r2SCAN meta-GGA run on monoclinic La₂WO₆ (P2₁/c), substitutional chlorine on the oxygen site (Cl_O) (site 2 of 3), 4.17% Cl (remark: doubtful: differences from other cells or methods may come from unequal k-meshes, smearings or other settings) finished: largest spin moment on one atom = 0.396 μB
r2SCAN meta-GGA run on triclinic Re₂SSeTe₂ (P1̄), 2D slab, 1 layer finished: electron affinity = 4.0 eV